crystal  space group  system  theory  remark  lattice thermal conductivity along the a axis within a single 100 nm grain [W/(m·K)]  single-grain lattice thermal conductivity κ_l (b axis, 100 nm grain) [W/(m·K)]  lattice thermal conductivity κ_L of an individual 100 nm crystallite along the c axis [W/(m·K)]
CuInAl4Se8  C2, no. 5  at 600 K  DFT-r2SCAN  -  1.5  1.6  1.5
MnGa  R-3m, no. 166  at 300 K  DFT-r2SCAN  metallic, and in good metals electrons carry most of the heat; the lattice part leaves out scattering by electrons, so may be too high  1.3  1.3  1.4